Al5BO9 (Cmc21): theory against experiment

Lattice thermal conductivity at 300 K
- experiment: 4.96 W/(m K) (thermal conductivity, ceramic, 298 K, 99% dense)
- calculated, Boltzmann equation in PET-MAD, on a structure that the potential relaxed and DFT didn't, by the Boltzmann equation in a learned potential: 8.89 W/(m K)